Simulation summary

Within DFT-r2SCAN, the (1 0 0) facet of rutile vanadium dioxide (11.3 Å thick film) is found to have a density of states within about 0.2 eV of the Fermi level of 0.330 states/eV per atom, a spin polarisation near the Fermi level of 100 % and a largest spin moment on one atom of 1.351 μB.